Sr$_{2}$PdSi$_{2}$ (space group C2/m) was studied in r²SCAN, where its stiffness matrix element C$_{46}$ equals 2.8 GPa.